| compound | space group | method | computed band-gap energy [eV] |
|---|---|---|---|
| LuCd2InS4 | P-3m1 | HSE06 | 1.85 |